Simulation summary

compound; space group; case; method; remark; result
InGaZnO4; P2/m; Si on Ga's site next to interstitial O, Ga and Zn ordered in rows, charge +1, C1 but nearly Cs symmetry; PBEsol at r²SCAN's lattice; -; "O–O bond length at the defect 1.434 Å; interatomic distance d_Si–O from the defect Si, averaged over 4 adjacent O atoms 1.723 Å"
a-Al2O3 functionalized with OH at 7.2 groups/nm²; -; "O atom (bonded to O and Al of the surface; accepting an H bond from O) of adsorbed atomic O, 0.90 nm⁻² coverage"; r²SCAN+rVV10; "one small patch, and a learned potential made the glass; the surface is metastable, as it has a lower form; at best metastable, as a reacted form is lower; a bond of the surface opens"; "oxygen–oxygen bond length to the surface 1.49 Å; adsorbate–substrate bond distance d(O–Al) 1.93 Å; H···A hydrogen-bond length (accepted from O) 1.44 Å; vertical distance above the highest heavy atom of the adsorbate-free surface -1.8 Å"
monoclinic HfO2; -; complex of a Sn substitutional on Hf and an O self-interstitial, q = +2, point group C1; HSE06 at r²SCAN's lattice; -; shortest O–O bond length at the defect 1.418 Å
alpha-quartz SiO2; -; complex of a Zr substitutional on Si and an O self-interstitial, q = 0, point group C1; DFT (r2SCAN); -; "O–O bond length at the defect 1.513 Å; total spin magnetic moment 0 μB"